* Ca3AsIBr2 (space group P4/mmm, #123): DFT-HSE06 average volume per atom 32 Å³/atom
* Cu2GeS3 (copper germanium sulfide) (space group Imm2, #44): PET-OMAD-S (machine-learned potential) average volume per atom 18 Å³/atom
* Zr2NbC2N (space group P-3m1, #164): DFT-PBEsol average volume per atom 12 Å³/atom
* Cu2SnTe3 (space group Imm2, #44): PET-OMAD-S (machine-learned potential) average volume per atom 28 Å³/atom
* Al2NP (space group R3m, #160), -1.5% biaxial strain in the (0001) plane: rSCAN average volume per atom 15 Å³/atom
* La2OS2 (space group P4/nmm, #129): DFT (LDA) average volume per atom 23 Å³/atom
* Cs2ZnF5 (space group P4/mmm, #123), +2% biaxial strain in the (001) plane: DFT-r2SCAN average volume per atom 22 Å³/atom
* CaLiScIn (space group F-43m, #216): SevenNet-l3i5 (machine-learned potential) average volume per atom 25 Å³/atom
* Zr3S4Te2 (space group P-3m1, #164), +1% biaxial strain in the (0001) plane: DFT (LDA) average volume per atom 24 Å³/atom
* Cu2In2SeSTe2 (space group C2, #5): DFT-r2SCAN average volume per atom 26 Å³/atom
* BaSrPb2Br8 (space group P-1): r²SCAN+rVV10+SOC average volume per atom 37 Å³/atom
* BaZrTe3 (space group Cmmm, #65): DFT-HSE06 average volume per atom 36 Å³/atom